Calculations on PbIBr [Pnma] with r²SCAN+rVV10 yield a dν/dP of the highest-wavenumber mode of 3.1 cm-1/GPa, a mode gamma of the highest-energy phonon of 0.40, a smallest Gruneisen parameter of phonon modes at 50 cm-1 and above of -0.7 and a bulk modulus of elasticity of 19 GPa. Calculations on cubic Rb2MnF6 with r²SCAN+U yield a dν/dP of the highest-wavenumber mode of 3.7 cm-1/GPa, a mode gamma of the highest-energy phonon of 0.13, a smallest Gruneisen parameter of phonon modes at 50 cm-1 and above of 0.12 and a bulk modulus of elasticity of 21 GPa. With r2SCAN, we obtain for Na6ZnS4 [P63mc] a dν/dP of the highest-wavenumber mode of 9.2 cm-1/GPa, a mode gamma of the highest-energy phonon of 1.01, a smallest Gruneisen parameter of phonon modes at 50 cm-1 and above of 0.2 and a bulk modulus of elasticity of 34 GPa. Calculations on InS [Pnnm, No. 58] with r2SCAN yield a dν/dP of the highest-wavenumber mode of 0.3 cm-1/GPa, a mode gamma of the highest-energy phonon of 0.02, a smallest Gruneisen parameter of phonon modes at 50 cm-1 and above of -0.8 and a bulk modulus of elasticity of 20 GPa. Calculations on Cu2CdSiS4 [Pmn21] with r2SCAN yield a dν/dP of the highest-wavenumber mode of 7.2 cm-1/GPa, a mode gamma of the highest-energy phonon of 1.11, a smallest Gruneisen parameter of phonon modes at 50 cm-1 and above of -1.6 and a bulk modulus of elasticity of 80 GPa. With r2SCAN, we obtain for LaNi [Cmcm, No. 63] a dν/dP of the highest-wavenumber mode of 2.5 cm-1/GPa, a mode gamma of the highest-energy phonon of 1.10, a smallest Gruneisen parameter of phonon modes at 50 cm-1 and above of 0.6 and a bulk modulus of elasticity of 52 GPa. Calculations on CaAgTeF [P4/nmm, No. 129] with r2SCAN yield a dν/dP of the highest-wavenumber mode of 5.6 cm-1/GPa, a mode gamma of the highest-energy phonon of 1.16, a smallest Gruneisen parameter of phonon modes at 50 cm-1 and above of 0.91 and a bulk modulus of elasticity of 58 GPa. With r²SCAN+rVV10, we obtain for Ba10Bi4O3 [I4/mmm, No. 139] a dν/dP of the highest-wavenumber mode of 10.2 cm-1/GPa, a mode gamma of the highest-energy phonon of 1.58, a smallest Gruneisen parameter of phonon modes at 50 cm-1 and above of 0.5 and a bulk modulus of elasticity of 39 GPa. Calculations on CaScO(BO3) [Pnma] with r2SCAN yield a dν/dP of the highest-wavenumber mode of 5.9 cm-1/GPa, a mode gamma of the highest-energy phonon of 0.52, a smallest Gruneisen parameter of phonon modes at 50 cm-1 and above of -0.7 and a bulk modulus of elasticity of 120 GPa. With r²SCAN+U, we obtain for CoFeAlO4 [P4122, No. 91] a dν/dP of the highest-wavenumber mode of 4.5 cm-1/GPa, a mode gamma of the highest-energy phonon of 1.22, a smallest Gruneisen parameter of phonon modes at 50 cm-1 and above of -0.7 and a bulk modulus of elasticity of 197 GPa. With r2SCAN, we obtain for Ag4SiO4 [P42/n, No. 86] a dν/dP of the highest-wavenumber mode of 5.5 cm-1/GPa, a mode gamma of the highest-energy phonon of 0.41, a smallest Gruneisen parameter of phonon modes at 50 cm-1 and above of -1.1 and a bulk modulus of elasticity of 66 GPa. Calculations on Mn3In2F8 [C2/m, No. 12] with r²SCAN+U+rVV10 yield a dν/dP of the highest-wavenumber mode of 4.5 cm-1/GPa, a mode gamma of the highest-energy phonon of 0.19, a smallest Gruneisen parameter of phonon modes at 50 cm-1 and above of -1.0 and a bulk modulus of elasticity of 17 GPa. With r2SCAN, we obtain for MgGaN [P4/nmm, No. 129] a dν/dP of the highest-wavenumber mode of 4.8 cm-1/GPa, a mode gamma of the highest-energy phonon of 0.69, a smallest Gruneisen parameter of phonon modes at 50 cm-1 and above of 0.3 and a bulk modulus of elasticity of 113 GPa. Calculations on SrCuAs [P63/mmc, No. 194] with r2SCAN yield a dν/dP of the highest-wavenumber mode of 6.5 cm-1/GPa, a mode gamma of the highest-energy phonon of 2.03, a smallest Gruneisen parameter of phonon modes at 50 cm-1 and above of 0.1 and a bulk modulus of elasticity of 62 GPa. Calculations on Cr4Al13Si4 [F-43m] with r2SCAN yield a dν/dP of the highest-wavenumber mode of 6.5 cm-1/GPa, a mode gamma of the highest-energy phonon of 1.54, a smallest Gruneisen parameter of phonon modes at 50 cm-1 and above of 0.8 and a bulk modulus of elasticity of 121 GPa. Calculations on Mg3TeSe2 [Cc] with r²SCAN+rVV10 yield a dν/dP of the highest-wavenumber mode of 8.3 cm-1/GPa, a mode gamma of the highest-energy phonon of 1.28, a smallest Gruneisen parameter of phonon modes at 50 cm-1 and above of -1.4 and a bulk modulus of elasticity of 46 GPa. With r2SCAN, we obtain for DyNiB4 [I4/mmm, No. 139] a dν/dP of the highest-wavenumber mode of 7.6 cm-1/GPa, a mode gamma of the highest-energy phonon of 1.32, a smallest Gruneisen parameter of phonon modes at 50 cm-1 and above of 0.38 and a bulk modulus of elasticity of 198 GPa. With r²SCAN+U, we obtain for BaMn3(PO4)3 [Imma, No. 74] a dν/dP of the highest-wavenumber mode of 4.9 cm-1/GPa, a mode gamma of the highest-energy phonon of 0.45, a smallest Gruneisen parameter of phonon modes at 50 cm-1 and above of -0.8 and a bulk modulus of elasticity of 103 GPa. With r²SCAN+U, we obtain for CrWO4 [Cmmm] a dν/dP of the highest-wavenumber mode of 4.7 cm-1/GPa, a mode gamma of the highest-energy phonon of 1.38, a smallest Gruneisen parameter of phonon modes at 50 cm-1 and above of -3.6 and a bulk modulus of elasticity of 242 GPa. Calculations on NaCl-type HoBi with r²SCAN+rVV10 yield a dν/dP of the highest-wavenumber mode of 4.0 cm-1/GPa, a mode gamma of the highest-energy phonon of 2.10, a smallest Gruneisen parameter of phonon modes at 50 cm-1 and above of 2.1 and a bulk modulus of elasticity of 62 GPa. Experimentally, ZrSiO4 (zircon, I41/amd) has a bulk modulus of 227.9 GPa (single crystal, 298 K, adiabatic, nonmetamict). With r2SCAN, we obtain for scheelite-type ZrSiO4 a dν/dP of the highest-wavenumber mode of 4.4 cm-1/GPa, a mode gamma of the highest-energy phonon of 1.20, a smallest Gruneisen parameter of phonon modes at 50 cm-1 and above of -0.47 and a bulk modulus of elasticity of 243 GPa. With r²SCAN+rVV10, we obtain for BaSr2Sb2 [P-3m1, No. 164] a dν/dP of the highest-wavenumber mode of 4.9 cm-1/GPa, a mode gamma of the highest-energy phonon of 0.80, a smallest Gruneisen parameter of phonon modes at 50 cm-1 and above of 0.1 and a bulk modulus of elasticity of 23 GPa. In the lab, CdTe (Fm-3m) shows a bulk modulus of 68.7 GPa (6-coordinate, high-pressure phase). Calculations on rock-salt CdTe [Fm-3m, No. 225] with r²SCAN+rVV10 yield a dν/dP of the highest-wavenumber mode of 7.1 cm-1/GPa, a mode gamma of the highest-energy phonon of 5.20, a smallest Gruneisen parameter of phonon modes at 50 cm-1 and above of 5.2 and a bulk modulus of elasticity of 57 GPa. With r2SCAN, we obtain for CrSi [P213] a dν/dP of the highest-wavenumber mode of 4.5 cm-1/GPa, a mode gamma of the highest-energy phonon of 1.57, a smallest Gruneisen parameter of phonon modes at 50 cm-1 and above of 0.66 and a bulk modulus of elasticity of 158 GPa. With r2SCAN, we obtain for Mg3Ta2Al18 [Fd-3m, No. 227] a dν/dP of the highest-wavenumber mode of 6.9 cm-1/GPa, a mode gamma of the highest-energy phonon of 1.53, a smallest Gruneisen parameter of phonon modes at 50 cm-1 and above of 0.3 and a bulk modulus of elasticity of 93 GPa. With r2SCAN, we obtain for ScNiSn [P-62m, No. 189] a dν/dP of the highest-wavenumber mode of 3.7 cm-1/GPa, a mode gamma of the highest-energy phonon of 1.73, a smallest Gruneisen parameter of phonon modes at 50 cm-1 and above of 1.1 and a bulk modulus of elasticity of 114 GPa. Calculations on β-ZnMoO4 with r2SCAN yield a dν/dP of the highest-wavenumber mode of 3.5 cm-1/GPa, a mode gamma of the highest-energy phonon of 0.58, a smallest Gruneisen parameter of phonon modes at 50 cm-1 and above of 0.12 and a bulk modulus of elasticity of 145 GPa. With r2SCAN, we obtain for ZnAlAsS [R3m, No. 160] a dν/dP of the highest-wavenumber mode of 6.8 cm-1/GPa, a mode gamma of the highest-energy phonon of 1.24, a smallest Gruneisen parameter of phonon modes at 50 cm-1 and above of -0.8 and a bulk modulus of elasticity of 74 GPa. With r2SCAN, we obtain for Sr2Si5N8 [Pmn21, No. 31] a dν/dP of the highest-wavenumber mode of 5.8 cm-1/GPa, a mode gamma of the highest-energy phonon of 0.84, a smallest Gruneisen parameter of phonon modes at 50 cm-1 and above of -0.17 and a bulk modulus of elasticity of 169 GPa. With r²SCAN+rVV10, we obtain for BiAsSe3 [R3m, No. 160] a dν/dP of the highest-wavenumber mode of 2.6 cm-1/GPa, a mode gamma of the highest-energy phonon of 0.38, a smallest Gruneisen parameter of phonon modes at 50 cm-1 and above of 0.18 and a bulk modulus of elasticity of 32 GPa. Calculations on Ca2Pt3Al9 [Cmcm, No. 63] with r2SCAN yield a dν/dP of the highest-wavenumber mode of 5.2 cm-1/GPa, a mode gamma of the highest-energy phonon of 1.48, a smallest Gruneisen parameter of phonon modes at 50 cm-1 and above of 0.97 and a bulk modulus of elasticity of 116 GPa. With r2SCAN, we obtain for Y3GaO6 [Cmc21, No. 36] a dν/dP of the highest-wavenumber mode of 3.5 cm-1/GPa, a mode gamma of the highest-energy phonon of 0.77, a smallest Gruneisen parameter of phonon modes at 50 cm-1 and above of 0.2 and a bulk modulus of elasticity of 149 GPa.